DFT-PBEsol run on Na4CuTl3 in P-4m2 finished: average DOS within approximately ±0.2 eV of the Fermi level = 0.366 states/eV per atom